Relaxed structures from a DFT study of one HF molecule in amorphous GeS2

They can include metastable forms, forms that only their symmetry keeps from distorting, and reference structures, such as a clean host or a free molecule. Many lattices were held, and may come from another functional. Learned potentials proposed many of the starting structures, and made any amorphous part.

A cell of the film with one added HF (1 F, 34 Ge, 1 H and 68 S atoms), relaxed in r2SCAN+rVV10:
104
Lattice="13.929 0.1517 0.3745 0.147 13.489 0.2666 0.3714 0.2651 14.7419" pbc="T T T"
S 8.29 0.447 0.302
Ge 8.754 6.289 0.495
Ge 6.333 1.287 0.709
S 1.327 10.84 0.92
S 12.05 2.166 1.015
S 3.129 2.824 1.011
S 10.055 7.798 1.509
S 4.71 5.824 1.72
Ge 2.666 6.713 1.794
S 13.152 8.386 2.154
S 8.316 5.014 2.287
S 1.086 0.766 2.646
Ge 0.903 9.444 2.594
S 1.298 5.203 2.701
Ge 12.813 1.093 2.828
S 11.856 12.666 2.823
S 6.022 1.855 2.852
S 11.861 5.032 2.876
Ge 10.001 6.231 3.104
S 2.81 8.434 3.198
Ge 13.386 6.548 3.373
S 7.208 8.837 3.356
S 4.894 11.73 4.135
S 10.722 9.822 4.245
S 8.183 12.429 4.198
Ge 6.225 13.515 4.346
S 6.032 7.517 4.405
S 3.157 3.007 4.491
S 0.443 10.6 4.463
Ge 6.852 10.688 4.549
Ge 12.259 11.388 4.59
Ge 1.414 1.645 4.669
S 12.045 1.842 4.813
S 9.623 6.751 5.241
S 13.541 3.05 5.518
S 13.319 7.191 5.509
Ge 11.325 8.156 5.574
S 5.85 0.994 6.095
S 2.159 13.329 6.107
S 5.494 4.7 6.185
Ge 3.448 3.85 6.525
S 11.705 12.41 6.523
Ge 6.234 8.102 6.588
S 7.229 10.073 6.67
S 1.957 5.491 6.826
Ge 3.834 0.519 6.932
S 4.108 8.589 7.144
S 9.595 3.838 7.832
S 11.272 8.608 7.754
S 7.453 6.897 8.046
Ge 11.611 10.776 8.021
S 3.254 2.323 8.141
Ge 3.096 6.904 8.147
S 4.495 12.12 8.244
Ge 6.093 5.153 8.279
S 8.334 0.414 9.041
S 13.702 10.819 9.065
S 11.951 0.748 9.34
Ge 8.507 2.599 9.347
S 12.742 4.427 9.317
S 1.465 7.924 9.312
S 4.362 5.734 9.538
S 6.449 3.389 9.592
S 10.105 10.985 9.603
Ge 10.579 4.551 9.713
Ge 13.72 12.846 9.737
Ge 3.142 11.789 9.974
S 9.844 6.554 10.335
S 1.579 13.457 10.275
S 1.719 4.543 10.448
Ge 10.251 13.065 10.416
Ge 2.538 9.44 10.565
S 4.544 8.645 10.98
S 9.787 2.992 11.118
Ge 13.511 4.585 11.415
S 7.461 10.077 11.632
S 4.432 12.307 11.743
S 3.762 2.202 12.116
Ge 5.319 10.311 12.225
S 12.893 2.623 12.333
S 13.046 6.593 12.275
Ge 10.822 6.737 12.339
Ge 2.708 4.147 12.386
S 1.344 9.977 12.394
S 10.485 13.035 12.56
S 4.326 5.567 12.924
S 10.629 8.883 12.894
Ge 8.203 12.894 13.403
Ge 8.504 9.336 13.482
S 10.157 5.204 13.811
S 1.122 4.38 13.954
S 1.409 0.585 14.102
Ge 3.471 1.494 14.198
Ge 14.053 2.559 14.246
S 7.403 7.53 14.221
Ge 2.617 9.652 14.223
S 6.816 3.545 14.402
S 4.838 9.999 14.37
S 2.156 7.519 14.565
Ge 4.891 4.547 14.84
S 8.574 11.002 14.897
S 5.241 13.577 15.02
H 10.667 11.017 15.143
F 11.617 11.012 15.249

A cell of the film with one added HF (1 F, 34 Ge, 1 H and 68 S atoms), relaxed in r2SCAN+rVV10:
104
Lattice="13.929 0.1517 0.3745 0.147 13.489 0.2666 0.3714 0.2651 14.7419" pbc="T T T"
S 8.302 0.483 0.254
Ge 8.735 6.296 0.514
Ge 6.343 1.304 0.682
S 1.257 10.837 0.903
S 12.061 2.148 0.969
S 3.141 2.826 0.991
S 10.108 7.761 1.498
S 4.706 5.819 1.722
Ge 2.669 6.724 1.776
S 13.164 8.366 2.165
S 8.344 4.994 2.297
S 1.109 0.774 2.621
Ge 0.901 9.446 2.598
S 1.324 5.215 2.716
Ge 12.838 1.091 2.781
S 6.031 1.881 2.825
S 11.873 12.655 2.793
S 11.89 5.004 2.893
Ge 10.032 6.207 3.102
S 2.83 8.463 3.16
S 7.246 8.883 3.333
Ge 13.399 6.531 3.392
S 4.913 11.758 4.101
S 10.726 9.833 4.227
S 8.199 12.481 4.19
Ge 6.232 13.55 4.33
S 6.03 7.586 4.362
S 3.172 3.026 4.485
S 0.445 10.604 4.465
Ge 6.876 10.731 4.522
Ge 1.427 1.663 4.646
Ge 12.264 11.394 4.579
S 12.055 1.835 4.763
S 9.636 6.755 5.228
S 13.538 3.05 5.482
S 13.322 7.202 5.518
Ge 11.327 8.17 5.563
S 5.851 1.021 6.082
S 2.164 13.352 6.095
S 5.502 4.746 6.192
Ge 3.462 3.883 6.52
S 11.695 12.445 6.488
Ge 6.228 8.148 6.552
S 7.225 10.118 6.648
S 1.954 5.512 6.803
Ge 3.836 0.548 6.922
S 4.096 8.624 7.109
S 11.266 8.652 7.736
S 9.634 3.883 7.782
S 7.461 6.965 8.008
Ge 11.596 10.822 7.997
S 3.266 2.351 8.134
Ge 3.083 6.94 8.118
S 4.486 12.142 8.232
Ge 6.099 5.232 8.289
S 8.344 0.493 9.021
S 13.697 10.87 9.028
S 11.965 0.802 9.28
Ge 8.531 2.682 9.318
S 12.814 4.45 9.289
S 1.429 7.965 9.257
S 4.347 5.792 9.523
S 6.478 3.468 9.593
Ge 10.647 4.596 9.647
S 10.098 11.048 9.584
Ge 13.729 12.899 9.693
Ge 3.131 11.813 9.96
S 9.966 6.617 10.242
S 1.581 13.49 10.265
Ge 10.263 13.137 10.381
S 1.733 4.608 10.458
Ge 2.475 9.475 10.54
S 4.445 8.632 11.005
S 9.841 3.062 11.071
F 6.954 6.858 11.209
H 7.126 7.792 11.205
Ge 13.524 4.602 11.41
S 7.408 9.959 11.667
S 4.439 12.307 11.725
S 3.763 2.226 12.091
Ge 5.256 10.29 12.234
S 12.935 2.612 12.286
S 13.013 6.562 12.35
Ge 10.785 6.743 12.315
Ge 2.724 4.178 12.385
S 1.291 10.004 12.381
S 10.505 13.101 12.521
S 4.348 5.584 12.915
S 10.579 8.879 12.902
Ge 8.22 12.891 13.385
Ge 8.48 9.363 13.584
S 9.988 5.217 13.725
S 1.129 4.379 13.952
S 1.431 0.584 14.077
Ge 3.488 1.505 14.17
Ge 14.073 2.555 14.209
Ge 2.564 9.654 14.211
S 6.824 3.564 14.383
S 7.347 7.635 14.44
S 4.779 10.025 14.383
S 2.142 7.512 14.546
Ge 4.899 4.557 14.825
S 8.633 11.075 14.897
S 5.259 13.589 14.989

A cell of the film with one added HF (1 F, 34 Ge, 1 H and 68 S atoms), relaxed in r2SCAN+rVV10:
104
Lattice="13.929 0.1517 0.3745 0.147 13.489 0.2666 0.3714 0.2651 14.7419" pbc="T T T"
S 8.349 0.554 0.415
Ge 8.735 6.278 0.514
Ge 6.353 1.326 0.754
S 12.042 2.101 0.973
S 3.111 2.804 1.021
S 1.24 10.821 0.962
S 10.07 7.756 1.525
S 4.684 5.818 1.762
Ge 2.641 6.709 1.85
S 13.13 8.344 2.19
S 8.302 4.986 2.29
Ge 0.854 9.424 2.649
S 1.034 0.665 2.659
Ge 12.769 1.016 2.787
S 1.287 5.186 2.754
S 11.79 12.589 2.798
S 5.955 1.857 2.888
S 11.855 4.98 2.893
Ge 9.996 6.185 3.111
S 2.773 8.438 3.248
S 7.097 8.778 3.258
Ge 13.36 6.507 3.414
S 4.819 11.705 4.086
S 8.104 12.391 4.113
S 10.662 9.773 4.248
Ge 6.16 13.478 4.326
S 5.965 7.472 4.378
S 3.037 2.933 4.503
S 0.36 10.577 4.511
Ge 6.779 10.634 4.455
Ge 12.175 11.353 4.603
Ge 1.328 1.537 4.692
S 11.951 1.76 4.753
S 9.596 6.705 5.237
S 13.443 2.933 5.519
S 13.277 7.162 5.544
Ge 11.28 8.126 5.593
S 5.806 0.95 6.085
S 5.38 4.641 6.103
S 2.119 13.246 6.151
Ge 3.349 3.817 6.516
S 11.578 12.392 6.514
Ge 6.268 8.055 6.559
S 7.222 10.047 6.557
Ge 3.801 0.488 6.944
S 1.92 5.501 6.875
S 4.168 8.573 7.206
S 9.647 3.825 7.83
S 11.195 8.607 7.764
S 7.506 6.689 7.865
Ge 11.602 10.765 8.023
S 3.181 2.293 8.137
Ge 6.07 5.042 8.173
Ge 3.141 6.88 8.173
S 4.535 12.131 8.298
S 13.78 10.824 8.897
S 8.434 0.364 9.063
F 7.664 9.243 9.182
S 12.031 0.749 9.323
Ge 8.544 2.561 9.311
S 12.732 4.462 9.343
S 6.429 3.22 9.414
S 1.531 7.903 9.375
S 4.43 5.697 9.529
Ge 10.564 4.578 9.731
Ge 13.777 12.817 9.663
S 10.273 10.976 9.757
Ge 3.179 11.769 10.013
H 7.584 9.424 10.116
S 9.831 6.59 10.346
S 1.592 13.399 10.305
S 1.723 4.554 10.463
Ge 10.357 13.086 10.474
Ge 2.606 9.42 10.611
S 9.746 3.023 11.123
S 4.621 8.649 11.079
Ge 13.514 4.594 11.434
S 4.421 12.319 11.809
S 7.477 10.311 11.898
S 3.781 2.218 12.117
S 12.907 2.612 12.315
S 13.032 6.588 12.324
Ge 2.707 4.149 12.399
Ge 10.806 6.756 12.354
S 1.371 9.959 12.418
Ge 5.287 10.34 12.356
S 10.579 13.114 12.62
S 10.636 8.9 12.948
S 4.303 5.581 12.961
Ge 8.308 12.933 13.548
Ge 8.567 9.416 13.686
S 10.094 5.207 13.79
S 1.111 4.357 13.964
S 1.442 0.563 14.085
Ge 3.501 1.49 14.194
Ge 14.066 2.525 14.226
S 7.399 7.608 14.299
Ge 2.577 9.639 14.29
S 6.802 3.582 14.439
S 4.788 10.017 14.488
S 2.133 7.504 14.617
Ge 4.863 4.552 14.873
S 5.296 13.596 15.008
S 8.748 11.084 15.057

A cell of the film with one added HF (1 F, 34 Ge, 1 H and 68 S atoms), relaxed in r2SCAN+rVV10:
104
Lattice="14.9965 0.2922 0.1177 0.3114 13.8391 -0.1146 0.1406 -0.1104 13.7035" pbc="T T T"
S 11.989 0.339 0.229
S 3.297 3.662 0.45
Ge 11.648 5.273 0.361
S 12.554 10.413 0.5
Ge 1.697 1.685 0.565
S 1.541 10 0.648
S 6.182 5.635 0.781
S 8.594 1.911 0.887
S 9.619 5.529 1.182
S 3.128 13.859 1.186
Ge 12.389 12.4 1.428
Ge 14.932 4.877 1.477
Ge 10.418 0.921 1.701
S 15.016 2.685 1.923
Ge 4.857 4.33 1.991
Ge 9.317 3.578 2.188
S 12.957 5.552 2.167
S 4.88 8.901 2.166
S 14.352 12.629 2.492
S 1.447 5.645 2.611
Ge 5.955 6.995 2.565
S 10.522 12.763 2.587
S 5.221 2.257 2.711
S 6.029 12.266 2.748
S 8.316 9.307 2.85
S 14.224 8.84 2.898
S 11.095 2.563 3.056
Ge 6.302 10.153 3.341
S 4.588 5.663 3.747
S 7.856 7.482 3.677
S 8.007 4.322 3.815
Ge 14.272 10.873 3.861
Ge 0.311 7.016 3.976
Ge 6.707 2.615 4.341
S 7.865 0.734 4.547
Ge 6.572 13.059 4.772
S 12.332 11.102 4.905
S 1.037 11.1 4.956
S 12.098 7.264 5.215
S 2.009 7.636 5.28
S 13.852 6.31 5.53
S 6.031 10.046 5.568
S 4.681 13.697 5.775
S 7.531 11.409 5.927
Ge 12.356 9.29 6.193
S 1.344 1.317 6.276
S 5.909 3.338 6.298
Ge 1.05 9.351 6.317
S 9.484 3.041 6.54
S 12.884 2.531 6.632
S 10.374 9.827 7.071
S 2.824 4.514 7.229
Ge 7.561 2.608 7.608
S 9.296 6.32 7.586
S 14.138 9.254 7.571
S 2.578 10.161 7.69
Ge 14.568 1.584 7.776
Ge 11.075 2.304 7.9
Ge 5.106 0.061 7.999
Ge 2.252 2.478 7.955
S 14.441 13.277 8.097
S 7.296 0.471 8.168
S 10.5 0.256 8.485
Ge 9.833 8.272 8.54
S 4.612 7.222 8.88
S 5.33 11.98 9.03
S 3.903 1.54 9.147
Ge 3.046 5.648 9.128
Ge 2.89 8.601 9.247
S 0.448 2.546 9.273
Ge 9.24 5.037 9.407
S 1.306 7.023 9.448
S 7.91 8.889 9.443
S 7.446 3.73 9.529
Ge 12.663 13.491 9.487
S 11.21 3.877 9.574
S 11.601 7.964 9.841
S 12.39 11.464 10.238
Ge 14.794 11.206 10.295
S 8.671 12.325 10.745
S 12.934 1.381 10.824
S 3.331 4.177 10.786
S 3.07 9.975 10.989
Ge 6.424 12.432 10.98
Ge 8.273 10.18 11.232
S 9.003 5.868 11.464
Ge 10.89 2.308 11.581
Ge 10.524 7.487 11.709
S 14.863 8.921 11.939
S 1.776 1.317 12.142
S 6.235 10.457 12.061
S 5.346 0.278 12.241
S 15.051 12.523 12.298
H 6.214 2.229 12.465
Ge 2.03 8.726 12.5
Ge 3.402 13.184 12.521
F 6.467 3.104 12.74
Ge 2.567 5.098 12.677
S 9.607 9.245 12.73
S 0.373 4.911 12.859
S 12.449 3.394 12.994
S 3.496 7.085 12.954
S 12.225 7.087 13.047
Ge 14.752 10.679 13.408

A cell of the film with one added HF (1 F, 34 Ge, 1 H and 68 S atoms), relaxed in r2SCAN+rVV10:
104
Lattice="14.9965 0.2922 0.1177 0.3114 13.8391 -0.1146 0.1406 -0.1104 13.7035" pbc="T T T"
S 11.968 0.343 0.213
S 3.318 3.65 0.449
Ge 11.648 5.285 0.361
S 12.552 10.417 0.489
Ge 1.707 1.653 0.598
S 1.536 10.016 0.65
S 6.195 5.577 0.791
S 8.573 1.935 0.897
S 9.62 5.536 1.188
S 3.166 13.868 1.254
Ge 12.379 12.402 1.412
Ge 14.928 4.859 1.484
Ge 10.405 0.926 1.691
S 15.026 2.674 1.951
Ge 4.822 4.342 2.03
S 4.966 8.91 2.08
Ge 9.319 3.59 2.201
S 12.955 5.55 2.17
Ge 5.996 6.996 2.543
S 14.329 12.637 2.497
S 1.438 5.644 2.611
S 10.5 12.762 2.56
S 6.096 12.274 2.709
S 5.183 2.277 2.775
S 14.206 8.838 2.892
S 8.381 9.301 2.857
S 11.091 2.558 3.054
Ge 6.36 10.158 3.298
S 7.89 7.479 3.67
S 8.016 4.335 3.833
S 4.593 5.724 3.751
Ge 14.249 10.873 3.856
Ge 0.292 7.014 3.97
Ge 6.712 2.633 4.363
S 7.88 0.754 4.54
Ge 6.596 13.066 4.747
S 12.306 11.093 4.896
S 1.007 11.098 4.964
S 12.079 7.258 5.207
S 1.985 7.634 5.277
S 13.833 6.305 5.522
S 6.027 10.049 5.518
S 4.699 13.713 5.736
S 7.521 11.406 5.92
Ge 12.335 9.284 6.188
S 1.377 1.237 6.323
S 5.935 3.355 6.326
Ge 1.019 9.342 6.317
S 9.515 3.045 6.543
S 12.933 2.502 6.669
S 10.352 9.821 7.066
S 2.747 4.5 7.219
Ge 7.595 2.597 7.609
S 9.283 6.316 7.589
S 14.11 9.248 7.573
S 2.557 10.127 7.691
Ge 14.601 1.519 7.823
Ge 11.105 2.311 7.911
Ge 5.132 0.1 7.956
Ge 2.272 2.445 7.973
S 7.328 0.445 8.127
S 14.391 13.224 8.11
S 10.48 0.283 8.513
Ge 9.811 8.272 8.54
S 4.575 7.193 8.868
S 5.258 12.03 9.025
S 4.066 1.685 9.082
Ge 3.005 5.625 9.117
S 0.493 2.463 9.322
Ge 2.854 8.57 9.255
Ge 9.258 5.035 9.41
S 7.876 8.877 9.432
S 7.491 3.691 9.547
S 1.27 6.997 9.462
H 3.22 12.61 9.468
Ge 12.632 13.487 9.511
S 11.241 3.902 9.571
F 2.333 12.946 9.595
S 11.58 7.972 9.842
Ge 14.82 11.272 10.27
S 12.386 11.467 10.267
S 8.613 12.324 10.702
S 12.938 1.382 10.828
S 3.316 4.169 10.79
S 3.063 9.939 10.993
Ge 6.38 12.463 11.021
Ge 8.227 10.183 11.212
S 9.001 5.875 11.462
Ge 10.904 2.332 11.571
Ge 10.509 7.506 11.714
S 14.872 8.895 11.957
S 6.198 10.464 12.061
S 5.336 0.338 12.22
S 1.789 1.266 12.182
S 15.066 12.532 12.298
Ge 2.023 8.71 12.524
Ge 3.453 13.161 12.577
Ge 2.558 5.087 12.688
S 9.573 9.265 12.715
S 0.368 4.878 12.865
S 12.455 3.409 12.997
S 3.487 7.069 12.985
S 12.206 7.11 13.058
Ge 14.751 10.676 13.386

A cell of the film with one added HF (1 F, 34 Ge, 1 H and 68 S atoms), relaxed in r2SCAN+rVV10:
104
Lattice="14.9965 0.2922 0.1177 0.3114 13.8391 -0.1146 0.1406 -0.1104 13.7035" pbc="T T T"
S 11.978 0.375 0.285
S 3.34 3.672 0.432
Ge 11.651 5.277 0.37
Ge 1.745 1.67 0.541
S 12.528 10.437 0.536
S 1.537 9.998 0.68
S 6.21 5.592 0.779
S 8.557 1.946 0.947
S 9.631 5.553 1.208
S 3.222 13.878 1.159
Ge 14.946 4.854 1.476
Ge 12.376 12.429 1.47
Ge 10.383 0.931 1.743
S 15.057 2.659 1.901
Ge 4.832 4.372 2.027
S 4.986 8.937 2.038
Ge 9.31 3.61 2.23
S 12.975 5.534 2.169
Ge 6.014 7.026 2.521
S 14.367 12.61 2.5
S 1.45 5.622 2.625
S 6.1 12.31 2.686
S 10.568 12.811 2.707
S 5.168 2.31 2.787
S 8.396 9.335 2.815
S 14.211 8.814 2.905
S 11.074 2.584 3.091
Ge 6.373 10.193 3.258
S 7.908 7.517 3.641
S 4.6 5.769 3.732
S 7.997 4.37 3.857
Ge 14.264 10.852 3.863
Ge 0.304 6.995 3.984
Ge 6.696 2.663 4.38
S 7.86 0.782 4.555
Ge 6.582 13.083 4.734
S 12.321 11.075 4.907
S 1.017 11.076 4.974
S 12.09 7.233 5.215
S 1.993 7.622 5.295
S 13.846 6.287 5.537
S 6.047 10.06 5.479
S 4.678 13.703 5.729
S 7.534 11.424 5.884
Ge 12.341 9.262 6.191
S 1.322 1.309 6.262
S 5.903 3.362 6.348
Ge 1.021 9.328 6.335
S 12.866 2.51 6.634
S 9.474 3.028 6.566
S 10.35 9.79 7.061
S 2.787 4.514 7.222
Ge 7.554 2.597 7.637
S 9.306 6.277 7.592
S 14.109 9.229 7.585
S 2.54 10.151 7.709
Ge 14.553 1.564 7.772
Ge 11.069 2.28 7.914
Ge 2.229 2.47 7.941
Ge 5.082 0.049 7.962
S 14.438 13.258 8.104
S 7.275 0.453 8.15
S 10.498 0.234 8.504
Ge 9.824 8.237 8.535
S 4.577 7.223 8.878
S 5.313 11.951 8.971
S 3.887 1.526 9.121
Ge 3.014 5.647 9.122
S 0.434 2.528 9.268
Ge 2.856 8.598 9.27
Ge 9.252 5.01 9.424
S 7.882 8.83 9.427
S 1.276 7.017 9.472
Ge 12.668 13.473 9.5
S 7.458 3.702 9.571
S 11.211 3.842 9.596
S 11.593 7.949 9.841
Ge 14.782 11.182 10.344
S 12.378 11.454 10.268
S 8.645 12.266 10.619
S 12.943 1.361 10.84
S 3.322 4.176 10.776
Ge 6.38 12.426 10.927
S 3.047 9.979 11.004
Ge 8.234 10.128 11.2
S 9.014 5.858 11.476
Ge 10.904 2.274 11.614
Ge 10.524 7.488 11.717
S 14.847 8.925 11.982
S 6.218 10.463 12.045
S 5.406 0.332 12.131
S 1.83 1.31 12.119
S 15.047 12.516 12.329
Ge 2.02 8.734 12.528
Ge 3.51 13.203 12.486
H 9.117 12.704 12.608
Ge 2.571 5.101 12.672
S 9.593 9.256 12.708
S 0.381 4.91 12.862
S 12.459 3.411 12.987
S 3.493 7.09 12.952
S 12.216 7.105 13.07
Ge 14.736 10.686 13.459
F 9.313 12.759 13.545

A cell of the film with one added HF (1 F, 34 Ge, 1 H and 68 S atoms), relaxed in r2SCAN+rVV10:
104
Lattice="14.9965 0.2922 0.1177 0.3114 13.8391 -0.1146 0.1406 -0.1104 13.7035" pbc="T T T"
F 7.275 7.934 0.093
S 11.94 0.317 0.219
Ge 11.636 5.246 0.374
Ge 1.695 1.67 0.543
S 3.281 3.632 0.458
S 12.579 10.403 0.528
S 1.561 10.006 0.658
S 6.135 5.48 0.764
S 8.535 1.889 0.907
S 9.59 5.487 1.159
S 3.146 13.862 1.172
Ge 12.383 12.394 1.439
Ge 14.917 4.857 1.491
Ge 10.374 0.895 1.698
S 15 2.66 1.899
Ge 4.793 4.296 2.063
S 4.88 8.891 2.131
Ge 9.28 3.556 2.199
S 12.938 5.529 2.184
Ge 5.981 6.979 2.453
S 14.348 12.64 2.498
S 1.436 5.61 2.637
S 10.502 12.737 2.587
S 6.019 12.257 2.744
S 5.118 2.233 2.826
S 8.337 9.33 2.85
S 14.242 8.832 2.905
S 11.059 2.535 3.052
Ge 6.3 10.135 3.313
S 7.877 7.466 3.579
S 4.604 5.724 3.739
S 7.973 4.311 3.821
Ge 14.286 10.873 3.859
Ge 0.323 7.009 3.992
Ge 6.674 2.609 4.383
S 7.841 0.731 4.567
Ge 6.553 13.042 4.773
S 12.348 11.103 4.902
S 1.055 11.099 4.951
S 12.108 7.27 5.223
S 2.024 7.632 5.289
S 13.858 6.311 5.544
S 6.027 10.017 5.544
S 4.67 13.692 5.782
S 7.514 11.388 5.92
Ge 12.377 9.296 6.195
S 1.336 1.328 6.256
S 5.904 3.357 6.342
Ge 1.07 9.353 6.319
S 12.874 2.536 6.621
S 9.472 3.05 6.554
S 10.398 9.839 7.08
S 2.815 4.521 7.234
Ge 7.557 2.611 7.635
S 9.308 6.328 7.585
S 14.155 9.265 7.573
S 2.589 10.162 7.702
Ge 14.563 1.586 7.758
Ge 11.074 2.309 7.898
Ge 2.244 2.478 7.945
Ge 5.094 0.056 8.006
S 14.438 13.279 8.085
S 7.287 0.474 8.177
S 10.499 0.263 8.487
Ge 9.861 8.276 8.536
S 4.613 7.213 8.894
S 5.333 11.979 9.037
S 3.881 1.532 9.148
Ge 3.039 5.646 9.14
S 0.436 2.547 9.258
Ge 2.898 8.6 9.261
Ge 9.255 5.049 9.409
S 7.933 8.895 9.434
S 1.307 7.03 9.457
Ge 12.666 13.492 9.48
S 7.464 3.741 9.558
S 11.218 3.88 9.579
S 11.642 7.946 9.828
S 12.398 11.466 10.235
Ge 14.806 11.219 10.312
S 8.661 12.377 10.711
S 12.94 1.377 10.825
S 3.303 4.169 10.798
S 3.088 9.971 11.005
Ge 6.407 12.476 10.995
Ge 8.278 10.242 11.177
S 9.006 5.917 11.456
Ge 10.9 2.3 11.58
Ge 10.567 7.489 11.694
S 14.88 8.922 11.954
S 1.781 1.301 12.12
S 6.268 10.478 12.067
S 5.362 0.357 12.199
S 15.047 12.529 12.315
Ge 2.049 8.72 12.516
Ge 3.473 13.201 12.498
S 9.723 9.358 12.642
Ge 2.555 5.091 12.698
S 0.36 4.934 12.883
S 12.461 3.397 12.979
S 3.506 7.071 12.97
S 12.203 7.096 13.104
Ge 14.772 10.68 13.421
H 8.178 8.368 13.586

A cell of the film with one added HF (1 F, 34 Ge, 1 H and 68 S atoms), relaxed in r2SCAN+rVV10:
104
Lattice="14.9965 0.2922 0.1177 0.3114 13.8391 -0.1146 0.1406 -0.1104 13.7035" pbc="T T T"
F 7.115 8.015 0.001
S 11.953 0.345 0.227
Ge 11.603 5.297 0.36
S 3.251 3.635 0.48
Ge 1.643 1.682 0.569
S 12.584 10.433 0.566
S 1.555 10.044 0.663
S 6.085 5.502 0.779
S 8.536 1.897 0.912
S 9.552 5.516 1.143
S 3.076 13.869 1.212
Ge 14.883 4.887 1.49
Ge 12.406 12.434 1.46
Ge 10.387 0.927 1.705
S 14.951 2.691 1.916
Ge 4.764 4.293 2.079
Ge 9.271 3.582 2.187
S 12.91 5.585 2.172
S 4.819 8.898 2.163
Ge 5.923 6.981 2.482
S 14.384 12.677 2.498
S 1.425 5.629 2.621
S 10.535 12.783 2.622
S 5.114 2.23 2.825
S 8.262 9.351 2.831
S 5.949 12.264 2.788
S 14.264 8.863 2.913
S 11.059 2.582 3.046
Ge 6.239 10.144 3.358
S 7.833 7.484 3.572
S 7.958 4.318 3.816
S 4.57 5.709 3.767
Ge 14.328 10.908 3.858
Ge 0.341 7.034 3.992
Ge 6.67 2.609 4.383
S 7.826 0.724 4.574
Ge 6.53 13.05 4.806
S 12.391 11.141 4.9
S 1.095 11.119 4.958
S 12.128 7.294 5.217
S 2.043 7.647 5.292
S 13.877 6.331 5.539
S 5.994 10.021 5.589
S 4.653 13.7 5.824
S 7.495 11.385 5.939
Ge 12.405 9.323 6.176
S 1.337 1.371 6.283
S 5.896 3.363 6.338
Ge 1.088 9.369 6.324
S 9.462 3.055 6.548
S 12.869 2.568 6.633
S 10.423 9.856 7.042
S 2.84 4.547 7.267
Ge 7.551 2.632 7.64
S 9.288 6.338 7.551
S 14.172 9.283 7.569
S 2.603 10.174 7.715
Ge 14.558 1.629 7.778
Ge 11.064 2.337 7.904
Ge 5.085 0.08 8.043
Ge 2.242 2.513 7.976
S 14.442 13.319 8.1
S 7.278 0.498 8.198
S 10.496 0.289 8.493
Ge 9.891 8.281 8.486
S 4.627 7.238 8.944
S 5.318 12 9.076
S 3.869 1.552 9.184
Ge 3.053 5.671 9.175
S 0.429 2.592 9.279
Ge 2.901 8.621 9.284
Ge 9.246 5.092 9.398
S 7.972 8.96 9.358
S 1.313 7.048 9.478
Ge 12.663 13.525 9.489
S 7.459 3.774 9.553
S 11.207 3.918 9.576
S 11.662 7.895 9.767
S 12.385 11.495 10.233
Ge 14.784 11.236 10.313
S 12.928 1.411 10.836
S 3.311 4.188 10.828
S 8.635 12.435 10.754
S 3.073 9.994 11.027
Ge 6.392 12.479 11.035
Ge 8.342 10.262 11.126
S 8.973 5.998 11.423
Ge 10.884 2.337 11.577
Ge 10.561 7.552 11.657
S 14.862 8.944 11.971
S 6.289 10.399 11.985
S 1.756 1.316 12.146
S 5.331 0.307 12.3
S 15.027 12.554 12.314
Ge 2.029 8.74 12.532
S 9.832 9.463 12.542
Ge 3.413 13.193 12.543
Ge 2.539 5.103 12.721
S 0.343 4.938 12.879
S 12.431 3.427 12.995
S 3.48 7.089 12.997
S 12.196 7.122 13.067
Ge 14.761 10.711 13.43
H 6.985 8.802 13.599

A cell of the film with one added HF (1 F, 34 Ge, 1 H and 68 S atoms), relaxed in r2SCAN+rVV10:
104
Lattice="14.9965 0.2922 0.1177 0.3114 13.8391 -0.1146 0.1406 -0.1104 13.7035" pbc="T T T"
H 7.323 11.381 -0.028
S 11.905 0.278 0.236
S 3.305 3.632 0.437
Ge 11.63 5.224 0.362
Ge 1.707 1.633 0.539
S 12.533 10.371 0.534
F 8.051 11.621 0.541
S 1.529 9.983 0.668
S 6.168 5.555 0.779
S 8.525 1.873 0.934
S 9.598 5.484 1.181
S 3.169 13.83 1.153
Ge 14.915 4.819 1.483
Ge 12.346 12.359 1.46
Ge 10.358 0.869 1.728
S 15.021 2.622 1.903
Ge 4.803 4.322 2.029
S 4.907 8.887 2.085
Ge 9.284 3.545 2.209
S 12.939 5.494 2.172
Ge 5.97 6.984 2.528
S 14.329 12.587 2.494
S 1.427 5.58 2.629
S 10.504 12.732 2.651
S 5.145 2.254 2.771
S 8.324 9.302 2.763
S 5.896 12.255 2.785
S 14.211 8.783 2.902
S 11.058 2.522 3.063
Ge 6.312 10.144 3.288
S 7.873 7.49 3.623
S 4.579 5.705 3.746
S 7.976 4.299 3.836
Ge 14.255 10.823 3.857
Ge 0.297 6.964 3.989
Ge 6.669 2.596 4.369
S 7.801 0.698 4.557
Ge 6.501 13.027 4.79
S 12.313 11.049 4.898
S 1.022 11.042 4.952
S 12.078 7.206 5.211
S 1.987 7.583 5.303
S 13.832 6.257 5.536
S 6.048 9.971 5.518
S 4.62 13.662 5.809
S 7.502 11.373 5.905
Ge 12.33 9.236 6.183
S 1.313 1.276 6.286
S 5.881 3.314 6.333
Ge 1.019 9.302 6.326
S 12.851 2.472 6.629
S 9.45 2.981 6.55
S 10.339 9.765 7.054
S 2.785 4.478 7.235
Ge 7.531 2.555 7.628
S 9.263 6.254 7.575
S 14.103 9.211 7.573
S 2.531 10.128 7.707
Ge 14.536 1.539 7.783
Ge 11.048 2.249 7.903
Ge 5.367 13.86 7.908
Ge 2.215 2.44 7.966
S 14.415 13.231 8.108
S 7.252 0.417 8.171
S 10.469 0.205 8.495
Ge 9.812 8.205 8.521
S 4.574 7.195 8.878
S 5.292 11.928 9.035
Ge 3.008 5.621 9.129
S 3.865 1.508 9.169
S 0.406 2.511 9.276
Ge 2.854 8.571 9.264
Ge 9.231 4.982 9.405
S 7.887 8.817 9.434
S 1.271 6.994 9.467
Ge 12.633 13.439 9.495
S 7.441 3.671 9.555
S 11.198 3.826 9.571
S 11.591 7.886 9.807
Ge 14.768 11.172 10.325
S 12.363 11.414 10.251
S 8.659 12.272 10.673
S 12.907 1.325 10.836
S 3.302 4.155 10.789
S 3.057 9.944 11.005
Ge 6.416 12.42 10.956
Ge 8.292 10.135 11.186
S 8.996 5.829 11.454
Ge 10.873 2.265 11.589
Ge 10.524 7.442 11.69
S 14.845 8.895 11.97
S 1.8 1.285 12.116
S 6.263 10.436 12.085
S 5.391 0.291 12.189
S 15.017 12.495 12.321
Ge 2.012 8.705 12.523
Ge 3.478 13.172 12.476
Ge 2.543 5.073 12.684
S 9.635 9.22 12.689
S 0.352 4.881 12.871
S 12.435 3.347 12.998
S 12.212 7.039 13.046
S 3.473 7.058 12.97
Ge 14.73 10.657 13.442
